{"compound": "HCOO on acac-precovered Mo(321) (1.8 acac/nm²)", "system": "1.67 nm² cell, acac: acetylacetonate", "method": "rev-vdW-DF2", "remark": "the layer has a lower arrangement that the search missed", "shortest O–Mo bond length between adsorbate and surface [Å]": 2.15, "shortest C–Mo bond length between adsorbate and surface [Å]": 2.31, "longest O–C bond in the adsorbed species [Å]": 1.39, "C-H bond length of the adsorbed species [Å]": 1.10}
{"compound": "interstitial O near the interface of amorphous SiO2 on amorphous InGaZnO4 (model 2)", "system": "1.1 Å into the amorphous SiO2 from interface 2, bonded to 1 In + 1 O at charge +1, bonded to 3 In at charge -2", "method": "DFT-HSE06", "remark": "one site in one model; a metastable level; the glass itself may hold the carrier; includes a wider rearrangement of the stack; the defect moves or rebonds away from this site; not converged with the cell's size; this method missed its lab check; includes rebonding", "mass-weighted distortion ΔQ (0/-1) [amu^½ Å]": 32.2}
{"compound": "the reaction Hf(N(CH3)2)(NH2)(Cp)* → Hf(NH2)(Cp)* + N(CH3)2* on Hf/N-terminated HfN(100)", "method": "r²SCAN+rVV10//rev-vdW-DF2", "remark": "this method puts whole depositions too far uphill", "ΔEr (each adsorbed species calculated separately) [eV]": 0.38}
{"compound": "N2* → 2 N* on Pt(111)", "method": "RPBE//rev-vdW-DF2", "ETS relative to the gas-phase reactant [eV]": 3.64}
{"compound": "Si diffusion along the Σ5 (310)[001] symmetric tilt grain boundary in fcc Ir", "method": "DFT-r2SCAN", "remark": "this method missed its lab check", "total activation energy for diffusion along [001] [eV]": 2.02, "total activation energy for diffusion along [1-30] [eV]": 2.15, "activation energy in the easiest direction minus the bulk value [eV]": -1.20, "minimum Qgb plus segregation energy, relative to lattice diffusion [eV]": -2.11}
{"compound": "amorphous In-Ga oxide (In:Ga = 1:2)", "system": "O atom (bonded to 3 In and 1 Ga; 3.24 Å from the defect) at an O vacancy (charge +2; the missing O was bonded to 1 In and 2 Ga; nearest metals In at 2.1 Å, Ga at 2.2 Å, Ga at 2.4 Å, Ga at 3.0 Å and Ga at 3.7 Å)", "method": "DFT-r2SCAN", "remark": "not checked against measurements; a learned potential made the glass; includes a lasting rearrangement of the glass; without the cell's charged background, about 0.2 eV higher per unit of positive charge; with the core hole its sign may differ", "initial-state chemical shift of the O 1s binding energy from its mean in the defect-free film [eV]": -0.14, "initial-state ΔBE(O 1s) vs. the same atom without the defect [eV]": 0.02}
{"compound": "amorphous Ga-Zn oxide (Ga:Zn = 1:2)", "system": "Zn atom (bonded to 4 O at 1.97 to 2.14 Å), defect-free, quenched sample 6", "method": "DFT-r2SCAN", "remark": "such values missed their lab check; a learned potential made the glass", "⁶⁷Zn NQCC (C_Q) [MHz]": 23.6, "quadrupole asymmetry parameter η": 0.33}
{"compound": "interstitial H in a non-crystalline In-Mg-Zn mixed oxide (In:Mg:Zn = 3:1:2 by moles of metal)", "system": "averaged across sites", "method": "DFT-HSE06", "remark": "a learned potential made the glass; not checked against measurements; in r2SCAN it would probably ionise first at some sites", "smallest activation energy for an elementary H jump between metal cations, charge state -1 [eV]": 0.74}
{"compound": "hydroxylated (-111)-oriented monoclinic HfO2 surface with 2.3 × 10¹⁴ terminal and 2.3 × 10¹⁴ bridging OH per cm²", "system": "band of the Hf-O stretch of OH bonded to Hf (one mode per cell) at the reacting site before the step O-H* + SiH3(NSi2H6) → O-SiH3* + disilazane, 1.3 nm² supercell", "method": "r²SCAN+rVV10", "remark": "such values missed their lab check in r2SCAN+rVV10; less sure, as it couples to atoms that were held", "harmonic normal-mode frequency [cm^-1]": 540}
{"compound": "zinc-blende GaAs", "space_group": "F-43m", "system": "Ga on As's site next to Zn on Ga's site, charge 0, spin 1/2, about Cs symmetry, nucleus: Ga with 1 Ga at 2.40 Å and 3 As at 2.44 to 2.49 Å, 2.4 Å from the atom with the most spin", "method": "DFT-HSE06", "remark": "probably depends on the cell's size", "net unpaired spin inside the atomic Voronoi polyhedron [electrons]": -0.003, "integrated s spin density inside the atomic PAW sphere [electrons]": -0.005, "local p-channel spin population (PAW-sphere projection) [electrons]": -0.007, "d-projected spin magnetization within the atom's PAW sphere [electrons]": 0.005}
{"compound": "a free-standing (110) film of 8 cation layers cut from monoclinic (P21/c) Hf0.5Zr0.5O2", "system": "Hf and Zr in alternate planes, with 3 × (O added as a peroxide) on each face per 38 Å² cell", "method": "r²SCAN+rVV10", "remark": "not checked against measurements", "mean bond length of peroxide O bound to 3 cations (at the face with the lower vacuum level) [Å]": 2.26, "mean Bader charge of peroxide O bound to 3 cations (at the face with the lower vacuum level) [e]": -0.76}
{"compound": "amorphous InZnO_x (In/Zn = 5/1)", "system": "In atom (bonded to 5 O; 3.64 Å from the defect) at an O vacancy holding one H (charge +1; as H on metal; the missing O was bonded to 3 In; nearest metals In at 1.9 Å, In at 2.0 Å, In at 2.1 Å, In at 3.6 Å and In at 3.7 Å)", "method": "DFT-r2SCAN", "remark": "not checked against measurements; a learned potential made the glass; without the cell's charged background, about 0.2 eV higher per unit of positive charge; with the core hole its sign may differ", "initial-state chemical shift of the In 1s binding energy from its mean in the defect-free film [eV]": 0.17, "initial-state ΔBE(In 1s) vs. the same atom without the defect [eV]": 0.06}
{"compound": "α-cristobalite SiO2(101) terminated by 4.9 non-geminal single silanol groups per nm²", "system": "reaction O-Cu(hfac)* + H2O → O-Cu(OH)* + Hhfac (co-reactant's ligand exchange; following O-H* + Cu(hfac)2 → O-Cu(hfac)* + Hhfac; the grafted Cu is bonded to one O of the surface), surface cell area 1.63 nm²", "method": "HSE06-D3(BJ)//r²SCAN+rVV10", "remark": "r2SCAN+rVV10 missed its lab check on barriers; a higher saddle may lie on the way", "activation barrier from the adsorbed state [eV]": 1.39, "ΔE‡ measured from the infinitely separated reactants [eV]": 0.40, "reverse reaction barrier relative to the adsorbed product state [eV]": 0.05, "overall energy barrier including desorption (largest rise from any state to a later one) [eV]": 1.84}
{"compound": "Ge–N bond cleavage in GeF3-NHGe(OH)3 (a cluster model of an oxidized germanium nitride surface) by HF in aqueous solution", "system": "3 additional explicit water molecules, 1 M etchant, associative mechanism", "method": "ωB97M-V/SMD//B3LYP-D4", "remark": "this method missed its lab check", "gas-phase electronic term ΔE‡_gas of the Gibbs energy of activation at 25 °C [kJ/mol]": 5.8, "continuum solvation term of the activation Gibbs energy ΔG‡ at 25 °C [kJ/mol]": 59.5, "zero-point correction to the Gibbs free energy barrier at 25 °C [kJ/mol]": -7.8, "thermal enthalpy component of the free energy barrier at 25 °C [kJ/mol]": -0.6, "entropic contribution (−TΔS‡) to the Gibbs free energy of activation at 25 °C [kJ/mol]": 0.0}
{"compound": "gallium phosphide", "system": "Be_Ga center, charge -1, atom: P with 1 Be at 2.21 Å and 3 Ga at 2.35 Å, 2.2 Å from the defect", "method": "PBEsol ΔSCF on r²SCAN geometries", "remark": "such values missed their lab check, which had only other elements; one k-point can split like atoms by about 0.3 eV", "P 2p core-level binding energy shift from the defect-free crystal [eV]": -0.51}
{"compound": "AlN(10-10) with one NH2 on each surface Al atom and one H on each surface N atom", "system": "Al atom (in C3H10AlN2O; bonded to O and N, and to 3 N of the surface) of the adsorbed product of the step N-AlMe(OiPr)* + N2H4 → N-Al(OiPr)(NHNH2)* + CH4 (earlier: AlMe2(OiPr) monomer binds at N-H and loses Me as CH4), adsorbate coverage of 1.08 per nm²", "method": "HSE06 ΔSCF on r²SCAN+rVV10 geometries", "remark": "its lab check passed, but had no case like this; its calibration, in a metal, may not carry over; the product may have lower forms", "Al 2p3/2 BE (vs. E_vac of the adsorbate-free surface, one-point calibration to experiment) [eV]": 77.61}
{"compound": "non-crystalline In–Ga–Zn oxide with [In]:[Ga]:[Zn] = 1:4:1", "system": "102 O atoms, no defects, quench #4", "method": "HSE06 on r²SCAN geometries", "remark": "such values missed their lab check; a learned potential made the glass", "mean absolute C_Q(¹⁷O) (all sites) [MHz]": 4.60, "⟨abs(C_Q)⟩ of ¹⁷O over the 75 sites with 3 metal–O bonds each [MHz]": 5.21, "⟨abs(C_Q)⟩ of ¹⁷O over the 26 sites with 4 metal–O bonds each [MHz]": 2.92}
{"compound": "TiI4 adsorbed at the bare (-111) face of monoclinic ZrO2", "system": "molecular adsorption, coverage 0.75 nm⁻²", "method": "RPBE-D3//r²SCAN+rVV10", "remark": "not checked against measurements; at best metastable, as a reacted form is lower in r2SCAN+rVV10", "adsorbate binding energy Eb (more negative = stronger binding) [eV]": -2.57}
{"compound": "H atom in an interstitial position near the boundary between orthorhombic Hf0.5Zr0.5O2(100) and amorphous Al2O3", "system": "1.4 Å into the orthorhombic Hf0.5Zr0.5O2 from interface 1, bonded to 1 O + 1 Zr at charge +1, bonded to 2 Hf + 1 Zr at charge -2", "method": "DFT-r2SCAN", "remark": "one site in one model; the same calculation in HSE06 missed its lab check", "trap energy above the o-Hf0.5Zr0.5O2 valence band maximum, +1/-1 transition [eV]": 3.19}
{"compound": "a 5-layer stack of MoSe2 in AbA BcB CaC BcB CaC stacking", "system": "sites lettered from the bottom, anions in capitals", "method": "r²SCAN+rVV10", "unit-cell parameter frozen at the single-layer value [Å]": 3.302, "potential step (top vacuum minus bottom vacuum) [mV]": -98.1, "P_2D (out of plane, positive upward) [pC/m]": -0.869}
{"compound": "m-phase ZrO2 (P21/c) containing gallium at 3.12% and vanadium at 3.12% of all cations", "system": "fully relaxed Zr30GaVO64 supercell, one special quasi-random structure", "method": "DFT-PBEsol", "remark": "not checked against measurements", "mean high-frequency relative permittivity": 5.41}
{"compound": "amorphous GaZnO_x (Ga/Zn = 5/1)", "system": "O atom (bonded to 2 Ga and 1 Zn at 1.79 to 2.09 Å), no defects, quench #6", "method": "DFT-r2SCAN", "remark": "such values missed their lab check; a learned potential made the glass", "¹⁷O quadrupolar coupling constant C_Q [MHz]": 4.87, "quadrupole asymmetry parameter η": 0.75}
{"compound": "TaI5 on the Al-terminated (110) surface of Al3Ta precovered with 17.2 H/nm²", "system": "1.4 nm² surface supercell", "method": "r²SCAN+rVV10//rev-vdW-DF2", "remark": "the same calculation in rev-vdW-DF2 missed its lab check on clean surfaces; the surface itself rearranges; it may split as it lands; the search may have missed a lower arrangement of the layer; may include a further rebuilding of the surface", "adsorption energy ΔE_ads (exothermic negative) [eV]": -2.19}
{"compound": "amorphous InZnO_x (In/Zn = 2/1)", "system": "O atom (neighbours In at 2.05 Å (which has 4 O), In at 2.16 Å (6 O), In at 2.38 Å (6 O), In at 2.41 Å (6 O); 1.82 Å from the defect) at an O vacancy (charge +2; the missing O was bonded to 3 In; nearest metals In at 2.2 Å, In at 2.4 Å, In at 2.6 Å, In at 3.2 Å and Zn at 3.3 Å)", "method": "LAK with a full core hole on r²SCAN geometries", "remark": "such values missed their lab check; a learned potential made the glass", "E_onset(with defect) − E_onset(without defect) for the same atom's O K-edge absorption [eV]": -0.86, "O K-edge absorption centroid shift relative to the same atom without the defect [eV]": -0.15}